At the PBEsol level, the neutral In vacancy (VIn) in hexagonal InGaO3 (calculated in a cell of 30 atoms) shows a net spin magnetic moment per cell of 3 μ_B and a largest on-site spin moment of 0.301 μ_B.
According to PBE+D3(BJ), C on the N site (CN) (site 5 of 8) in monoclinic GeSi2N4 (Pm) (1-in-16 replacement) has a net spin magnetic moment per cell of 1 μ_B and a largest on-site spin moment of 0.233 μ_B.
According to PBE, the neutral Zn vacancy (VZn) (site 1 of 2) in triclinic Mg2CdZnTe4 (P1) (calculated in a cell of 32 atoms) (remark: doubtful) has a net spin magnetic moment per cell of 0.487 μ_B and a largest on-site spin moment of 0.072 μ_B.
At the PBE level, the neutral Ca vacancy (VCa) in trigonal Sr2CaF6 (P-3m1) (calculated in a cell of 36 atoms) shows a net spin magnetic moment per cell of 2 μ_B and a largest on-site spin moment of 0.195 μ_B.
At the HSE06 level, Pb on the Ga site (PbGa) (site 1 of 2) in monoclinic InGa2Al3As6 (Pm) (1-in-4 replacement) (remark: doubtful) shows a net spin magnetic moment per cell of 0.245 μ_B and a largest on-site spin moment of 0.018 μ_B.
At the PBEsol level, the neutral Sc vacancy (VSc) (site 1 of 2) in trigonal ordered Sc0.5In0.5N (P-3m1) (calculated in a cell of 36 atoms) (remark: doubtful) shows a net spin magnetic moment per cell of 1.001 μ_B.
According to PBEsol, N substituting for C (site 6 of 6) in TiSiC2 (P3m1) (1 in 24) (remark: doubtful) has a net spin magnetic moment per cell of 0.246 μ_B and a largest on-site spin moment of 0.023 μ_B.
According to PBEsol, a neutral Sc interstitial (Sc_i) in trigonal ScInGa2O6 (P-3m1) (calculated in a cell of 30 atoms) (remark: doubtful) has a net spin magnetic moment per cell of 0.125 μ_B and a largest on-site spin moment of 0.017 μ_B.